Computed values

According to r2SCAN+U+rVV10, rubidium lithium vanadium iodide (Rb2LiVI6) [C2/m] has an effective mass of electrons of 4.60 m_e.

At the DFT (r2SCAN) level, WMnCoIr [Pmmm] shows a CIELAB lightness of 83, a CIE a* of -1, a b* value of 1 and a C*ab of 1.